Crystal	Symmetry	Theory	Mean density of states in a window of roughly ±0.2 eV centred on EF [states/eV per atom]	Spin polarization near the Fermi level [%]	Largest local spin magnetic moment μ_spin [μB]
GdNiGe	P63/mmc	PBEsol	0.934	-6.94	6.790